Formula; System; Theory; Remark; Result
decomposition of surface-bound H2 to 2 surface-bound hydrogen atoms on the Mo(110) facet; -; harmonic transition-state theory on optB88-vdW//rev-vdW-DF2; "the same calculation in rev-vdW-DF2 missed its lab check on barriers; it probably has a faster way to split"; "200 °C forward rate constant, log10(k/s⁻¹) 12.7; 300 °C forward rate constant, log10(k/s⁻¹) 12.8; 400 °C forward rate constant, log10(k/s⁻¹) 12.8; log10 kb (s⁻¹ per site, unit coverages) at 300 °C 4.7; log10 of the reactive sticking probability at 300 °C 0.0"
CHC* + O* → C2* + OH* step on the (10-15) surface of Ru; -; harmonic transition-state theory on r2SCAN+rVV10//rev-vdW-DF2; "the same calculation in rev-vdW-DF2 missed its lab check on barriers; a lower path, on which other bonds change too, may exist"; "base-10 logarithm of the per-site forward rate constant in s⁻¹ at 200 °C and unit coverages -9.2; base-10 logarithm of the per-site forward rate constant in s⁻¹ at 300 °C and unit coverages -5.4; base-10 logarithm of the per-site forward rate constant in s⁻¹ at 400 °C and unit coverages -2.6; log10 kb (s⁻¹ per site, unit coverages) at 300 °C -3.0"
the reaction TiCp(NH)Cl* → Ti(HCl)CpN* on N/Ti-terminated TiN(100); -; rev-vdW-DF2; this method puts whole depositions too far uphill; surface reaction energy ΔE, each adsorbate in its own cell 6.46 eV
hcp Ru(0001) / ~5 Å melt-quenched TiN / hcp Ru(0001) junction; energetically most favorable of 3 small supercell samples, bottom-to-top layer order, in-plane alignment with close-packed rows parallel; LAK + Landauer transport; "the same calculation in r2SCAN missed its lab check on sharp joins of pure metals; a learned potential made the glass; the film has reacted with the leads"; "areal resistance 2.51 fΩ m²; mean electron reflection probability 81.0 %; Landauer conductance per unit area 0.3225 ×10¹⁵ S/m²"